First-principles data

- reaction Rh(Cp)* → Rh(cyclo[CCHCHCHCH])* + H* on Al/Rh-terminated RhAl(110) precovered with 3.0 Cl per nm², 1.01 nm² cell: RPBE//rev-vdW-DF2 (remark: it binds differently on the clean surface) energy of the transition state less that on the clean surface, both relative to the gas 0.12 eV
- lone Pd adatom on TiN(111) with a complete NH adlayer where the next N atoms would sit: transition-state theory on r2SCAN+rVV10 (remark: this method missed its lab check on barriers; an idealized termination) rate per path of hopping in the easiest direction (25 °C) 2.9e+10 s⁻¹
- bixbyite Sc2O3, W interstitial: DD-RSH-CAM (remark: a lower state may be missing; a charge may not be stable; this method missed its lab check on levels) zero phonon line (hole capture at charge +2) 4.03 eV, relaxation energy (hole capture at charge +2) 0.93 eV, mean phonon energy (hole capture at charge +2) 75 meV, lower bound on the Huang Rhys factor (hole capture at charge +2) 12.5, classical barrier to nonradiative capture (hole capture at charge +2) 2.58 eV, emission peak if radiative (hole capture at charge +2) 3.10 eV
- reaction Sc(Me-amd)3(g) + 13/2 SiCl4(g) → ScSi(s) + 11/2 SiCl2(g) + 3 C2H2(g) + 6 HCN(g) + 15 HCl(g), Me-amd: N,N'-dimethylacetamidinate: RPBE//rev-vdW-DF2 (remark: this method missed its lab check, putting depositions too far uphill) electronic reaction energy 35.69 eV, reaction free energy with each gas at 1 bar (200 °C) 16.84 eV, reaction free energy with each gas at 1 bar (300 °C) 13.45 eV, reaction free energy with each gas at 1 bar (400 °C) 10.05 eV
- ScAl in Pm-3m, no. 221, unsupported 0.24-nm-thick nanosheet with (110) faces, made, 1 atomic layer, 300 K, current along [001]: DFT (r2SCAN) (remark: not checked against measurements; the relaxation wasn't fully converged; magnetic here, unlike the bulk, perhaps spuriously) ballistic conductance per width 4.01 G₀/nm, ballistic conductance per cross-sectional area 1.30 ×10¹⁵ S/m², ratio to the bulk's ballistic conductance per area 3.44, ratio to the bulk's conductivity (at the same constant relaxation time) 3.80, share of the ballistic conductance in the majority spin channel 38 %
- clean GaN(10-10) surface, ordered monolayer of the phosphonic acid C10H6F17O3P (R-PO(OH)2 → RPO3H* + H*, R = 1H,1H,2H,2H-perfluorodecyl, H* on a surface anion): optB88-vdW on rev-vdW-DF2 geometries (remark: this kind of calculation missed its lab check; at one density or more, protons moved, so the layer isn't quite the equation's product) packing density with the lowest energy per molecule (out of 2.03, 2.43 and 3.04) 3.04 molecules/nm²
- zinc-blende InP in F-43m, Ga on P's site, charge -1, spin 1/2, about C1 symmetry, nucleus: P with 4 In at 2.56 to 2.57 Å, 4.24 Å from the atom with the most spin: DD-PBE0 on HSE06 geometries net spin on the atom (in its Voronoi cell) 0.057 electrons
- (010)-oriented β-Ga2O3 with a hydroxylated surface, 5.8 terminal and 5.8 bridge-bonded OH per nm², reaction OH* + NH3 → NH2* + H2O (surface group's replacement), 1.37 nm² cell: transition-state theory on ωB97M-V//r2SCAN+rVV10 (remark: not checked against measurements; the barrier may be largely the molecule's release from another site; the products lie above the transition state) log10 of the rate of crossing the barrier in s⁻¹ (from the gas at 1 Torr, per free site, 200 °C) 1.8, log10 of the rate of crossing the barrier in s⁻¹ (from the gas at 1 Torr, per free site, 300 °C) 1.8, log10 of the rate of crossing the barrier in s⁻¹ (from the gas at 1 Torr, per free site, 400 °C) 1.9, log10 of the rate constant of crossing the barrier in s⁻¹ (from the adsorbed state, 100 °C) -1.2, log10 of the rate constant of crossing the barrier in s⁻¹ (from the adsorbed state, 200 °C) 1.8, log10 of the rate constant of crossing the barrier in s⁻¹ (from the adsorbed state, 300 °C) 3.8
- clean W(110) surface, surface W atom (bonded to 10 W, and to 2 C and Co of the adsorbate; 0.1 Å below the adsorbate-free surface's top heavy atom) beside intact adsorbed CoCp(CO)2, coverage 0.88 per nm²: PBEsol ΔSCF on r2SCAN+rVV10 geometries (remark: its lab check passed, but had no case like this; at best metastable, as a reacted form is lower) core-level W 4f7/2 binding energy (from the Fermi level, calibrated to one measured line) 30.95 eV, core-level W 4f7/2 binding-energy shift (relative to the substrate's own line) -0.45 eV
- wurtzite CdSe in P6_3mc, no. 186, substitutional Re impurity at the Cd site, with chemical potentials relative to the elements of 0 eV for Re and 0 eV for Cd: r2SCAN+rVV10 with HSE06 band edges (remark: the defect may not keep this charge in a larger cell; an unsure finite-size correction; not checked against measurements) formation energy with Fermi level at valence band top (charge +4) 2.95 eV
- SiMe3(NMe2) adsorbed on Si(111), with one OH on each top Si atom, coverage 0.87 per nm², intact: rev-vdW-DF2//r2SCAN+rVV10 (remark: not checked against measurements; an idealized termination) adsorption energy (negative if bound) -0.73 eV
- zincblende InAs in F-43m, no. 216, substitutional Co impurity at the In site, charge -1, 3 unpaired electrons, no free-carrier scattering, 1e20 defects/cm³: r2SCAN + T-matrix and Boltzmann transport (remark: this method missed its lab check on dopants that give free carriers; the defect's scattering is probably a little low; leaves out scattering by the defect's spin or reorientation; the host's gap nearly or wholly closes in this functional) reduction of the lattice thermal conductivity at 300 K 23 %, added thermal resistivity at 300 K 12 m K/kW